Simulation summary

Q: What does PBEsol give for PuMg$_2$ [Fd$\bar{3}$m, no. 227]?
A: The elastic stiffness c44 is 17.82 GPa, the highest spin magnetic moment among all atomic sites is 5.489 μ_B, the Poisson's ratio (Voigt–Reuss–Hill average) is 0.269, the v$_L$ (polycrystal) is 3.169 km s⁻¹, the polycrystalline transverse sound velocity is 1.781 km s⁻¹ and the Θ$_D$ (elastic) is 202.9 K.

Task: estimate the SevenNet-l3i5 (machine-learned potential) result for Ca$_2$GdIn$_9$ [I4/mmm, no. 139].
Answer: elastic stiffness c44 13.36 GPa, Poisson's ratio (Voigt–Reuss–Hill average) 0.370, v$_L$ (polycrystal) 2.826 km s⁻¹, polycrystalline transverse sound velocity 1.284 km s⁻¹ and Θ$_D$ (elastic) 145.3 K

Q: What does PET-OMAD-S (machine-learned potential) give for ZnPb$_3$S$_4$ [R$\bar{3}$m, no. 166]?
A: The elastic stiffness c44 is 33.06 GPa and the Poisson's ratio (Voigt–Reuss–Hill average) is 0.409.

Task: estimate the PET-OMat-S (machine-learned potential) result for Mg$_3$LiHg$_2$ [P4/mmm, no. 123].
Answer: elastic stiffness c44 23.46 GPa, Poisson's ratio (Voigt–Reuss–Hill average) 0.318, v$_L$ (polycrystal) 2.996 km s⁻¹, polycrystalline transverse sound velocity 1.547 km s⁻¹ and Θ$_D$ (elastic) 187.6 K

Task: estimate the MACE-MPA-0 (machine-learned potential) result for Y$_5$C [R$\bar{3}$m, no. 166].
Answer: elastic stiffness c44 18.87 GPa, Poisson's ratio (Voigt–Reuss–Hill average) 0.281, v$_L$ (polycrystal) 4.278 km s⁻¹, polycrystalline transverse sound velocity 2.362 km s⁻¹ and Θ$_D$ (elastic) 258.8 K

Q: What does MACE-MPA-0 (machine-learned potential) give for SrMgSn2O6 [R3]?
A: The elastic stiffness c44 is 43.27 GPa, the Poisson's ratio (Voigt–Reuss–Hill average) is 0.292, the v$_L$ (polycrystal) is 5.827 km s⁻¹, the polycrystalline transverse sound velocity is 3.159 km s⁻¹ and the Θ$_D$ (elastic) is 444.5 K.

Q: What does SevenNet-l3i5 (machine-learned potential) give for Ga3B3As4P2 [P3m1]?
A: The elastic stiffness c44 is 33.99 GPa, the Poisson's ratio (Voigt–Reuss–Hill average) is 0.301, the theoretical Vickers hardness (H$_v$, empirical model) is 5.754 GPa, the v$_L$ (polycrystal) is 5.266 km s⁻¹, the polycrystalline transverse sound velocity is 2.809 km s⁻¹ and the Θ$_D$ (elastic) is 361.4 K.

Q: What does MACE-MPA-0 (machine-learned potential) give for MgHg2ZnTe4 [I-4] (on the lattice of CdHg2ZnTe4)?
A: The elastic stiffness c44 is 21.23 GPa, the Poisson's ratio (Voigt–Reuss–Hill average) is 0.309, the v$_L$ (polycrystal) is 3.042 km s⁻¹, the polycrystalline transverse sound velocity is 1.600 km s⁻¹ and the Θ$_D$ (elastic) is 162.9 K.

Q: What does PET-OMat-S (machine-learned potential) give for Sc3BiN2 [P63/mmc]?
A: The elastic stiffness c44 is 57.09 GPa, the Poisson's ratio (Voigt–Reuss–Hill average) is 0.251, the v$_L$ (polycrystal) is 5.671 km s⁻¹, the polycrystalline transverse sound velocity is 3.270 km s⁻¹ and the Θ$_D$ (elastic) is 431.3 K.

Task: estimate the SevenNet-0 (machine-learned potential) result for BaTa$_4$C$_6$ [P4/mmm, no. 123].
Answer: elastic stiffness c44 38.20 GPa, Poisson's ratio (Voigt–Reuss–Hill average) 0.336, v$_L$ (polycrystal) 5.326 km s⁻¹, polycrystalline transverse sound velocity 2.650 km s⁻¹ and Θ$_D$ (elastic) 360.1 K

Task: estimate the PET-OMat-S (machine-learned potential) result for Fe5BSi2 [I4/mcm].
Answer: elastic stiffness c44 65.31 GPa, Poisson's ratio (Voigt–Reuss–Hill average) 0.277, v$_L$ (polycrystal) 6.639 km s⁻¹, polycrystalline transverse sound velocity 3.687 km s⁻¹ and Θ$_D$ (elastic) 561.6 K

Q: What does SevenNet-0 (machine-learned potential) give for Na4LiI5 [R-3m]?
A: The elastic stiffness c44 is 8.56 GPa, the Poisson's ratio (Voigt–Reuss–Hill average) is 0.307, the v$_L$ (polycrystal) is 2.535 km s⁻¹, the polycrystalline transverse sound velocity is 1.337 km s⁻¹ and the Θ$_D$ (elastic) is 138.7 K.

Task: estimate the r2SCAN result for WNi2 [I4/mmm] (on the lattice of NbNi2).
Answer: elastic stiffness c44 77.61 GPa

Q: What does PET-OMat-S (machine-learned potential) give for Ni$_6$HfGe$_4$ [P$\bar{6}$m2, no. 187]?
A: The elastic stiffness c44 is 68.95 GPa, the Poisson's ratio (Voigt–Reuss–Hill average) is 0.350, the v$_L$ (polycrystal) is 5.045 km s⁻¹, the polycrystalline transverse sound velocity is 2.422 km s⁻¹ and the Θ$_D$ (elastic) is 342.2 K.

Task: estimate the SevenNet-0 (machine-learned potential) result for Pb2LiCuS2F2 [P-4m2].
Answer: elastic stiffness c44 18.39 GPa, Poisson's ratio (Voigt–Reuss–Hill average) 0.337, v$_L$ (polycrystal) 3.414 km s⁻¹, polycrystalline transverse sound velocity 1.695 km s⁻¹ and Θ$_D$ (elastic) 219.0 K

Task: estimate the PET-OMat-S (machine-learned potential) result for RhRu$_6$Pt [P$\bar{6}$m2, no. 187] (keeping the RhCo$_6$Pt lattice).
Answer: elastic stiffness c44 219.3 GPa, Poisson's ratio (Voigt–Reuss–Hill average) 0.315, v$_L$ (polycrystal) 7.917 km s⁻¹, polycrystalline transverse sound velocity 4.112 km s⁻¹ and Θ$_D$ (elastic) 599.6 K

Q: What does PET-MAD-S 1.6 (machine-learned potential) give for La$_2$Ir$_4$GeSn$_3$ [P$\bar{4}$m2, no. 115]?
A: The elastic stiffness c44 is 23.71 GPa, the Poisson's ratio (Voigt–Reuss–Hill average) is 0.389, the v$_L$ (polycrystal) is 3.731 km s⁻¹, the polycrystalline transverse sound velocity is 1.589 km s⁻¹ and the Θ$_D$ (elastic) is 193.4 K.

Q: What does SevenNet-l3i5 (machine-learned potential) give for Nb4Ga2GeC [P-3m1] (remark: doubtful: it relaxed to a cell whose proportions differ from the given one's by over 8%)?
A: The elastic stiffness c44 is 76.96 GPa, the Poisson's ratio (Voigt–Reuss–Hill average) is 0.357, the v$_L$ (polycrystal) is 5.454 km s⁻¹, the polycrystalline transverse sound velocity is 2.568 km s⁻¹ and the Θ$_D$ (elastic) is 339.3 K.

Task: estimate the PBEsol result for Hf$_3$Sn [Pm$\bar{3}$m, no. 221].
Answer: elastic stiffness c44 86.13 GPa, Poisson's ratio (Voigt–Reuss–Hill average) 0.310, v$_L$ (polycrystal) 3.828 km s⁻¹, polycrystalline transverse sound velocity 2.009 km s⁻¹ and Θ$_D$ (elastic) 242.5 K

Task: estimate the PET-MAD-S 1.6+D3(BJ) (machine-learned potential) result for MgZn2HgSe4 [I-4].
Answer: elastic stiffness c44 30.38 GPa, Poisson's ratio (Voigt–Reuss–Hill average) 0.329, v$_L$ (polycrystal) 3.860 km s⁻¹, polycrystalline transverse sound velocity 1.948 km s⁻¹ and Θ$_D$ (elastic) 223.0 K

Task: estimate the PET-OMAD-S (machine-learned potential) result for Y4AlAs5 [I4/m].
Answer: elastic stiffness c44 28.86 GPa, Poisson's ratio (Voigt–Reuss–Hill average) 0.272, v$_L$ (polycrystal) 4.910 km s⁻¹, polycrystalline transverse sound velocity 2.748 km s⁻¹ and Θ$_D$ (elastic) 320.8 K

Task: estimate the PET-OMAD-S (machine-learned potential) result for In$_3$Ga$_2$BSb$_6$ [P3m1, no. 156].
Answer: elastic stiffness c44 19.73 GPa, Poisson's ratio (Voigt–Reuss–Hill average) 0.304, theoretical Vickers hardness (H$_v$, empirical model) 3.243 GPa, v$_L$ (polycrystal) 3.652 km s⁻¹, polycrystalline transverse sound velocity 1.936 km s⁻¹ and Θ$_D$ (elastic) 208.3 K

Task: estimate the PBEsol result for CaGeS$_2$ [Fd$\bar{3}$m, no. 227].
Answer: elastic stiffness c44 28.89 GPa, median energy of optical transitions 4.324 eV, Poisson's ratio (Voigt–Reuss–Hill average) 0.241, v$_L$ (polycrystal) 5.944 km s⁻¹, polycrystalline transverse sound velocity 3.474 km s⁻¹ and Θ$_D$ (elastic) 415.2 K

Q: What does r2SCAN give for MgHg$_4$S$_3$Se$_2$ [R3m, no. 160]?
A: The elastic stiffness c44 is 13.03 GPa, the Poisson's ratio (Voigt–Reuss–Hill average) is 0.374, the v$_L$ (polycrystal) is 3.328 km s⁻¹, the polycrystalline transverse sound velocity is 1.490 km s⁻¹ and the Θ$_D$ (elastic) is 167.5 K.